formula; space group; functional; result
monoclinic C5H5CuN3O6; C2/c; r²SCAN+rVV10; "avg. Bader vol. (Cu) 10.0 Å3; avg. Bader vol. (C) 8.1 Å3; avg. Bader vol. (O) 16.4 Å3; avg. Bader vol. (N) 10.1 Å3; avg. Bader vol. (H) 4.2 Å3"
monoclinic As4Mn2V; C2/m; r2SCAN; "avg. Bader vol. (V) 10.5 Å3; avg. Bader vol. (Mn) 11.1 Å3; avg. Bader vol. (As) 23.0 Å3"
orthorhombic AuRbTe3Y; Cmcm; r²SCAN+rVV10; "avg. Bader vol. (Rb) 28.4 Å3; avg. Bader vol. (Y) 15.8 Å3; avg. Bader vol. (Au) 26.2 Å3; avg. Bader vol. (Te) 42.5 Å3"
monoclinic AcIO5; C2/c; r2SCAN; "avg. Bader vol. (Ac) 21.8 Å3; avg. Bader vol. (I) 8.8 Å3; avg. Bader vol. (O) 16.6 Å3"